First-principles data

gas-phase reaction SiH2I2 → SiI2 + H2
functional: CCSD(T)//PBE0-D3(BJ)
reaction enthalpy at 298 K: 137.1 kJ mol⁻¹

gas-phase reaction AlBr3 + NH3 → AlBr2(NH2) + HBr
functional: ωB97M(2)//PBE0-D3(BJ)
remark: not checked against measurements
reaction enthalpy at 298 K: 52.1 kJ mol⁻¹